DFT results

* C on Ga's site with added H near the interface of Al2O3 on GaN(0001), 1.3 Å deep in GaN, interface 1, Ga-face (0001) GaN/Al<sub>2</sub>O<sub>3</sub>: r2SCAN (remark: one site in one model; the passivant doesn't stay bonded at the defect; its depth differs with its charge; the same calculation in HSE06 missed its lab check) E<sub>t</sub> − E<sub>v</sub> (+2/0), GaN 1.18 eV
* interstitial H near the interface of Si3N4 on the polar faces of GaN, 4.9 Å into the GaN from interface 2, the N face, (000-1), of GaN against Si3N4, bonded to 1 N at charge +1, bonded to 3 Ga at charge -1: HSE06 (remark: one site in one model; a metastable level; this method missed its lab check) E<sub>t</sub> − E<sub>v</sub> (0/-1), GaN 2.01 eV, trap depth below the GaN conduction band edge, 0/-1 transition 1.21 eV, E<sub>t</sub> − E<sub>v</sub> (0/-1), a-Si<sub>3</sub>N<sub>4</sub> 1.75 eV, thermodynamic transition level (0/-1), energy below the conduction band minimum of amorphous Si<sub>3</sub>N<sub>4</sub> 2.69 eV